First-principles data

ZrO2 in Pbcm
functional: r2SCAN, of the electrons alone, at long wavelengths
RI: 2.284
optical birefringence: 0.152
experiment: ZrO2 (baddeleyite, P21/c): size of the birefringence 0.07 (greatest minus least index); ZrO2 (phase not stated): refractive index 2.1 (at 633 nm)